First-principles data

detailed balance with unit sticking on optB88-vdW//rev-vdW-DF2 run on Br2 adsorbed on the Si-terminated (112) surface of tetragonal MoSi2 (remark: the same calculation in rev-vdW-DF2 missed its lab check on binding energies) finished: log10(kd/s⁻¹) for desorption at 200 °C = -0.1, log10(kd/s⁻¹) for desorption at 300 °C = 2.5, log10(kd/s⁻¹) for desorption at 400 °C = 4.3